Computed values

zinc sulfate in F-43m, No. 216 by GGA-PBE => electron band mass 0.51 m_e
SrPbTi2O6 in Imm2, No. 44, +3% [001] uniaxial strain by GGA-PBE => electron band mass 0.93 m_e